DFT results

A substitutional lead impurity at the arsenic site in α-As₄S₄ was studied in r2SCAN+rVV10, against HSE06's band edges, where its donor ionization energy equals 2.08 eV, its acceptor energy level EA measured from the top of the valence band equals 1.07 eV, its deepest defect level measured from the nearest band edge equals 1.07 eV, its defect emission peak energy equals 1.01 eV and its classical barrier for nonradiative carrier capture equals 1.40 eV.
Within r2SCAN+rVV10, against HSE06's band edges, a substitutional copper impurity at the nickel site in O1-NiO₂ (P3̄m1) is found to have a donor ionization energy of 1.51 eV, an acceptor energy level EA measured from the top of the valence band of 1.57 eV, a deepest defect level measured from the nearest band edge of 0.97 eV, a defect emission peak energy of 1.33 eV and a classical barrier for nonradiative carrier capture of 2.40 eV.
A substitutional phosphorus impurity at the selenium site in SeTe₄Zn₅ (P3m1) was studied in r2SCAN+rVV10, against HSE06's band edges, where its donor ionization energy equals 1.41 eV, its acceptor energy level EA measured from the top of the valence band equals 0.10 eV and its deepest defect level measured from the nearest band edge equals 0.10 eV.
Within r2SCAN, against HSE06's band edges, a nitrogen interstitial in IrO₆Sc₃ (R3̄) is found to have a donor ionization energy of 3.08 eV, an acceptor energy level EA measured from the top of the valence band of 1.65 eV and a deepest defect level measured from the nearest band edge of 1.87 eV.